Task: estimate the r²SCAN+rVV10 result for the band of the Mo-F stretch of F bonded to Mo (one mode per cell) at the reacting site after the step MoF6 → MoF5* + F* on bare Rh(111) (1.0 nm² cell) (remark: not checked against measurements; the product may have lower forms).
Answer: infrared band strength per cell for out-of-plane polarisation 66 km/mol

Q: What does r2SCAN meta-GGA give for N4Si3 in P31c, trigonal (α-Si3N4-type structure, pulled along [0001], all other stress components zero)?
A: The transverse strain ε_⊥ orthogonal to [1-100] and the load under an applied tensile strain of 15% is -3.2 %, the transverse strain ε_⊥ orthogonal to [1-100] and the load under an applied tensile strain of 17.5% is -3.7 %, the transverse strain ε_⊥ orthogonal to [1-100] and the load under an applied tensile strain of 20% is -4.2 %, the transverse strain ε_⊥ orthogonal to [1-100] and the load under an applied tensile strain of 22.5% is -4.8 %, the transverse strain ε_⊥ orthogonal to [1-100] and the load under an applied tensile strain of 25% is -5.3 % and the transverse strain ε_⊥ orthogonal to [1-100] and the load under an applied tensile strain of 27.5% is -5.9 %.

Q: What does RPBE//rev-vdW-DF2 give for Hf(CH3OH)(MeCp)2(NH2) adsorbed on Hf/N-terminated HfN(100) (remark: the same calculation in rev-vdW-DF2 missed its lab check; some starts fell apart, so it may be short-lived)?
A: The E_form (ref. Hf(s), CH4(g), H2O(g), NH3(g), H2(g)) is 14.19 eV.

Task: estimate the TASK result for an O-vacancy–2F complex near the interface of an orthorhombic HfO2(100) layer on amorphous SiO2 (0.3 Å from interface 1, on the orthorhombic HfO2 side) (remark: one site in one model; a metastable level in HSE06; the same calculation in HSE06 missed its lab check).
Answer: (+1/0) charge transition level above the VBM of orthorhombic HfO2 0.37 eV